DFT results

MnTiF6 (Fm-3m, no. 225)
functional: DFT (PBEsol)
net magnetization: 0.62 μ_B/atom

Ir2Co8NiPt (C2, no. 5)
functional: DFT (r2SCAN)
net magnetization: 1.42 μ_B/atom

UPtSn (P-62m), (10-10) surface, 12.6 Å film
functional: BLYP+SOC
net magnetization: 0.76 μ_B/atom

HfFeGe (I4/mmm), (001) surface, 13.1 Å film
functional: DFT (r2SCAN)
net magnetization: 0.83 μ_B/atom

ZrMnPt2 (I4/mmm, no. 139)
functional: mBEEF
net magnetization: 1.07 μ_B/atom

(110) FeCo2Al3 surface (P4/mmm, no. 123), thickness t = 8.0 Å
functional: GAM
net magnetization: 0.49 μ_B/atom

MnFeGe (Pnma), (001) surface, 11.2 Å film
functional: hybrid DFT (HSE06)
net magnetization: 2.01 μ_B/atom

Cr2Rh5 (C2/c), (001) surface, 13.5 Å film
functional: DFT (r2SCAN)
remark: doubtful
net magnetization: 0.47 μ_B/atom